Calculated properties

hybrid DFT (HSE06) run on monoclinic zirconia, oxygen divacancy (V_O–V_O), charge -1, spin 1/2, on the O site with 4 Zr at a mean 2.21 Å and the O site with 4 Zr at a mean 2.21 Å, about Ci symmetry, nucleus: O with 3 Zr at 2.06 to 2.12 Å, 2.06 Å from the atom with the most spin, mean of 2 alike (remark: the sign means little, as η is near 1) finished: nuclear quadrupole coupling constant of ¹⁷O = -0.57 MHz, quadrupole asymmetry parameter = 0.93
r²SCAN on HSE06 geometries run on α-quartz silica, Tc-on-Si substitution (Tc_Si), charge +2, spin 1/2, about C2 symmetry, nucleus: O with 1 Si at 1.73 Å and 1 Tc at 1.75 Å, 1.75 Å from the atom with the most spin, mean of 2 alike finished: nuclear quadrupole coupling constant of ¹⁷O = -3.96 MHz, ∫(ρ↑ − ρ↓) dV over the atom's Voronoi cell = 0.063 electrons